Simulation summary

compound, space group, theory, atomic volume [Å³ per atom]
CoNi, Pm-3m, r²SCAN, 11.0